Computed values

## BaCu2SnS4 (C2)
r2SCAN + spin-orbit coupling results
remark: The undoped crystal's own electrons and holes change the coefficient by 10 μV/K or more up to 10¹⁸ per cm³ at 900 K, and the second set's often at heavier doping and lower temperature too. Those values hang on the gap, and on giving electrons and holes the same relaxation time. r2SCAN usually makes a gap too narrow. HSE06 gives these bands a gap of 2.13 eV
thermoelectric power of the undoped crystal at 900 K with density-of-states scattering: -655 μV/K